DFT results

Within HISS, the (100) surface plane of monoclinic ZrPd₆Au₂ (space group No. 12) (12.6 Å film) (remark: doubtful: it includes the strain energy of another functional's geometry) is found to have a surface energy γ of 1.52 J/m².

Within sX-LDA, the (110) surface of Sr2Zn3 (space group Cmce) (9.9 Å film) (remark: doubtful: it includes the strain energy of another functional's geometry) is found to have a surface energy γ of 0.66 J/m².

The (100) surface of SrCuCo2F8 (space group Cmmm) (10.2 Å film) was studied in r2SCAN, where its surface energy γ equals 0.54 J/m².

Within HSE06, the (100) surface plane of orthorhombic Ag₃In (space group No. 59) (9.4 Å film) (remark: doubtful: it includes the strain energy of another functional's geometry) is found to have a surface energy γ of 0.70 J/m².

Within PBEsol, the (100) surface plane of D022 TaNi₃ (5.4 Å film) is found to have a surface energy γ of 3.09 J/m².

Within HSE06, the (001) surface of Zr2CoGe (space group P21/m) (13.7 Å film) (remark: doubtful: it includes the strain energy of another functional's geometry) is found to have a surface energy γ of 1.72 J/m².

Within r2SCAN+SOC, the (100) surface plane of monoclinic ZrTi₂Nb₆ (space group No. 12) (9.6 Å film) is found to have a surface energy γ of 2.49 J/m².

The (110) surface plane of monoclinic Hf₄NiGe₄ (space group No. 12) (13.8 Å film) was studied in HSE06 (remark: doubtful: it includes the strain energy of another functional's geometry), where its surface energy γ equals 2.21 J/m².

The (112̄0) surface plane of rhombohedral AgF₂H (space group No. 166) (5.5 Å film) was studied in PBEsol, where its surface energy γ equals 0.20 J/m².

Within HSE12, the (110) surface plane of cubic NbNiCuAl (space group No. 216) (8.5 Å film) (remark: doubtful: it includes the strain energy of another functional's geometry) is found to have a surface energy γ of 1.99 J/m².

The (100) surface plane of tetragonal CaAg₂GeSi (space group No. 107) (4.3 Å film) was studied in SevenNet-l3i5 (machine-learned potential), where its surface energy γ equals 0.80 J/m².

The (110) surface plane of cubic Ti₂FeIr (space group No. 225) (4.3 Å film) was studied in SevenNet-0 (machine-learned potential), where its surface energy γ equals 1.55 J/m².